Calculated properties

| Compound | Space group | Functional | Result |
|---|---|---|---|
| C8H9F8N4NiP | C2/c | r²SCAN+rVV10 | Néel point 9.9 K; mean-field estimate of the ordering temperature 14 K; paramagnetic Curie temperature θp -14 K; spin-wave bandwidth 3.7 meV; largest spin-wave velocity 2.5 km s⁻¹; smallest spin wave velocity 1.4 km s⁻¹ |
| C22H32Na2O16 | P-1 | r²SCAN+rVV10 shifted to the HSE06 gap | photon energy hν at the 1 per micron onset of direct absorption 4.28 eV; calculated absorption edge offset above Eg 0.02 eV; photon energy hν at the 10 per micron onset of direct absorption 4.79 eV; α_direct at λ = 589 nm 0.00 per μm; theoretical maximum power conversion efficiency of a 0.5 μm thick solar cell from direct absorption 0.0 % |
| W2CuDyO8 | P-1 | DFT (r2SCAN) | single-crystal elastic constant C24 4.5 GPa; single-crystal elastic constant C25 12.0 GPa; single-crystal elastic constant C26 -39.7 GPa; single-crystal elastic constant C34 6.0 GPa; single-crystal elastic constant C35 -16.2 GPa; single-crystal elastic constant C36 -22.6 GPa |
| MgMo3S4 | P-1 | r²SCAN + spin-orbit coupling | r2SCAN Eg w/ SOC 1.34 eV |